{"compound": "Sr5Ga6O14", "space_group": "P21/c", "method": "r2SCAN+rVV10", "total magnetic moment per atom [μB per atom]": 0.00}
{"compound": "InTeS", "space_group": "P21/c", "method": "r2SCAN+rVV10", "total magnetic moment per atom [μB per atom]": 0.00}
{"compound": "K4Bi2O5", "space_group": "P-1", "method": "r2SCAN+rVV10", "total magnetic moment per atom [μB per atom]": 0.00}
{"compound": "BaPbSi2O6", "space_group": "Cmcm", "method": "r²SCAN", "total magnetic moment per atom [μB per atom]": 0.00}
{"compound": "Sc2RuSi2", "space_group": "C2/m", "method": "GGA-PBEsol", "total magnetic moment per atom [μB per atom]": 0.00}
{"compound": "SmCu2Ga2", "space_group": "P4/nmm", "method": "r²SCAN", "remark": "4f moments left out", "total magnetic moment per atom [μB per atom]": 0.00}
{"compound": "Ag6Au3Cd2", "space_group": "P-1", "method": "r²SCAN", "total magnetic moment per atom [μB per atom]": 0.00}
{"compound": "B2 YCd", "method": "r²SCAN", "total magnetic moment per atom [μB per atom]": 0.00}
{"compound": "AgZn2GaSe4", "space_group": "I-42m", "method": "r²SCAN", "total magnetic moment per atom [μB per atom]": 0.00}
{"compound": "BiSc3Te2", "space_group": "Immm", "method": "r²SCAN", "total magnetic moment per atom [μB per atom]": 0.00}
{"compound": "Zr2In3", "space_group": "P4/m", "method": "r²SCAN", "total magnetic moment per atom [μB per atom]": 0.00}
{"compound": "TbScGe", "space_group": "I4/mmm", "method": "r²SCAN", "remark": "4f moments left out", "total magnetic moment per atom [μB per atom]": 0.30}
{"compound": "BaAg2GeS4", "space_group": "I-42m", "method": "HSE06+D3", "total magnetic moment per atom [μB per atom]": 0.00}
{"compound": "alpha-sodium vanadium trioxide", "method": "r2SCAN+rVV10", "total magnetic moment per atom [μB per atom]": 0.00}
{"compound": "BaCeO3", "space_group": "Pnma", "method": "HSE", "total magnetic moment per atom [μB per atom]": 0.00}
{"compound": "K4Na4W7MoO24", "space_group": "P4mm", "method": "r2SCAN+rVV10", "remark": "the magnetic order is undecided", "total magnetic moment per atom [μB per atom]": 0.04}
{"compound": "Sc2AlN", "space_group": "C2/c", "method": "r²SCAN", "total magnetic moment per atom [μB per atom]": 0.00}
{"compound": "Ag8MnSn3Te4S8", "space_group": "Fmm2", "method": "r2SCAN+rVV10", "remark": "the magnetic order is undecided", "total magnetic moment per atom [μB per atom]": 0.12}
{"compound": "Ti2Co12P7", "space_group": "P-6", "method": "r²SCAN", "total magnetic moment per atom [μB per atom]": 0.35}
{"compound": "BiSc6Se5", "space_group": "C2/m", "method": "r2SCAN+rVV10", "total magnetic moment per atom [μB per atom]": 0.00}
{"compound": "In7AlBi8", "space_group": "F-43m", "method": "r2SCAN+rVV10", "total magnetic moment per atom [μB per atom]": 0.00}
{"compound": "Sm2As4O9", "space_group": "P-1", "method": "r2SCAN+rVV10", "remark": "4f moments left out", "total magnetic moment per atom [μB per atom]": 0.00}
{"compound": "TaFeGe", "space_group": "P-62m", "method": "r²SCAN", "total magnetic moment per atom [μB per atom]": 0.00}
{"compound": "orthorhombic palladium disulfide", "method": "optB86b-vdW", "total magnetic moment per atom [μB per atom]": 0.00}